Calculated properties

Compound, Symmetry, Method, Result
SrSi2, P6_3mc, PET-MAD-S 1.6 (machine-learned potential), lowest optical phonon frequency at Γ (imaginary shown as negative) 72.56 1/cm
KLi2VSe4, I-42m, PBEsol, average electron effective mass 0.94 m₀
Ba3MgO4, P6_3/mmc, PBEsol+D3, theoretical band-gap energy 0.5 eV
NbVMo2, Fm-3m, HSE06, density of states within about 0.2 eV of the Fermi energy 0.545 states/eV per atom; mean Fermi velocity ⟨v_F⟩ 7.989 10⁵ m/s; polycrystalline shear modulus in the Voigt-Reuss-Hill approximation 67.33 GPa; Hill-averaged Young's modulus 184.8 GPa; elastic stiffness c11 420.4 GPa; elastic stiffness c12 152.5 GPa